First-principles data

We ran scalar-relativistic r2SCAN on an isolated system of one neutral lithium atom and one neutral zinc atom (lowest state identified, negative values mean the zinc end is negative) and found that its dipole moment (1.3 Å apart) is -2.63 D, its dipole moment (1.4 Å apart) is -2.59 D, its dipole moment (1.5 Å apart) is -2.57 D, its dipole moment (1.6 Å apart) is -2.58 D, its dipole moment (1.8 Å apart) is -2.66 D and its dipole moment (2 Å apart) is -0.32 D. When a lone Co adatom on the bare (010) face of NiSi (space group No. 62 in the Pnma setting, b shortest) is calculated with rev-vdW-DF2 (remark: the same calculation in r2SCAN+rVV10 missed its lab check on barriers; functionals disagree on its spin; the thin slab distorts; the surface is metastable, as it has a lower form), the hopping diffusion barrier in the easiest direction is 1.478 eV and the hopping diffusion barrier in the second easiest direction is 2.414 eV. We ran CCSD(T)//ωB97X-D3(BJ) on gaseous GeF2(OH)2 (name: difluorodihydroxygermane) (remark: not checked against measurements) and found that its vertical ionization energy is 13.27 eV, its adiabatic ionization energy is 12.12 eV, its adiabatic electron affinity is 0.57 eV and its anion vertical detachment energy is 3.06 eV. We ran HSE06 on r2SCAN geometries on (01-12) cleavage of AlN (P6_3mc, no. 186) (wurtzite structure, a corrugated cut whose sides interlock by 0.61 Å, with N outermost on both sides) (remark: not checked against measurements; may depend on the slab's thickness) and found that its relaxed work of separation (both faces together, in the 1×1 cell) is 7.54 J/m². We ran DFT (LDA) on a 5-layer stack of WS2 in AbA BcB CaC BcB CaC stacking (stacking notation starts at the bottom, capitals mark anions) (remark: not checked against measurements) and found that its spacing between the facing atomic planes of layers 1 and 2 (from the bottom) is 2.936 Å, its spacing between the facing atomic planes of layers 2 and 3 (from the bottom) is 2.942 Å, its spacing between the facing atomic planes of layers 3 and 4 (from the bottom) is 2.944 Å and its spacing between the facing atomic planes of layers 4 and 5 (from the bottom) is 2.939 Å. When a free-standing (100) film of 6 cation layers cut from polar orthorhombic (Pca21) Hf0.5Zr0.5O2 (polar axis c, Hf and Zr in alternate planes, with 2 × (O replaced by NH) on each face per 26 Å² cell) is calculated with HSE06 on r2SCAN+rVV10 geometries (remark: not checked against measurements; sensitive to the arrangement of H), the vacuum level at the polarization's positive face minus that at its negative face is -0.18 eV and the change in ionisation energy from the bare film (from the bulk band edge, mean of both faces) is -2.08 eV. We ran DFT (r2SCAN) on an interstitial O2 molecule in amorphous In-Ga-Zn oxide (In:Ga:Zn = 2:1:1) (at a site beside a void where it rests at charge 0 as a triplet O2 molecule, with O bonded to Zn at 2.43 Å, and O bonded to no metal, Fermi level at the conduction band minimum, against O2 gas) (remark: a learned potential made the glass; not checked against measurements, and a related check on crystals missed; without dispersion; one site in one model) and found that its formation energy (charge 0) is 0.11 eV and its formation energy (charge -2) is -0.58 eV. We ran harmonic transition-state theory on rev-vdW-DF2 on the reaction HCOOH* → HCO* + OH* on Ru(10-15) precovered with 0.6 cymene per nm² (1.69 nm² cell, cymene: p-cymene) (remark: this method missed its lab check on clean surfaces' barriers; the search may have missed a lower arrangement of the layer; any barrier to entering the layer is left out) and found that its log10 of the reaction probability per collision from the gas (300 °C, if the layer doesn't block it) is 0.0. When the band of the O-H stretch of hydrogen-bonded OH bonded to Si (2 modes per cell) at the reacting site before the step Hf-O-H* + ZrCl4 → Hf-O-ZrCl3* + HCl (earlier: HfCl4 binds at O-H and loses Cl as HCl, then H2O replaces the grafted group's Cl with OH, releasing HCl (three times)) on α-cristobalite SiO2(101) with 4.9 single silanols per nm² (1.6 nm² cell) is calculated with rev-vdW-DF2, the mean length of the stretching bonds is 0.995 Å. We ran harmonic transition-state theory on RPBE//rev-vdW-DF2 on the reaction SiF(CH3)2* → SiFCH3* + CH3* on Mo(110) and found that its log10 of the forward rate constant in s⁻¹ (200 °C) is 6.7, its log10 of the forward rate constant in s⁻¹ (300 °C) is 7.8, its log10 of the forward rate constant in s⁻¹ (400 °C) is 8.5 and its log10 of the backward rate constant in s⁻¹ (300 °C, per site at unit coverages) is 6.2. When the acid hydrolysis of the P-O bond in PH(O)(OCH2CH3)-OCH2CH3 by aqueous H3O⁺ (1 M etchant, 3 more waters treated explicitly, associative channel) is calculated with DLPNO-CCSD(T)/CBS//B3LYP-D4 plus ωB97M-V/SMD solvation (remark: this method missed its lab check; a structure keeps a stray imaginary mode; probably too high, as the hydronium must stay beside the bond), the Gibbs energy of the product complex relative to the separated reactants (25 °C) is 21.8 kJ/mol. We ran r2SCAN-D4//ωB97X-D3(BJ) on H⁻ formation from gaseous InH2(NH2) by electron-induced ion-pair dissociation, leaving InH(NH2)⁺ (remark: not checked against measurements; a structure keeps a stray imaginary mode) and found that its thermochemical threshold energy at 0 K is 8.99 eV.